First-principles data

diffusion of the Al self-interstitial along the Σ7 (321)[-111] symmetric tilt grain boundary in CsCl-type NiAl | RPBE (remark: not checked against measurements; the defect's lowest form includes an antisite, and might come apart) | segregation energy of the defect from the NiAl lattice interior (negative = trapped at the boundary) -3.63 eV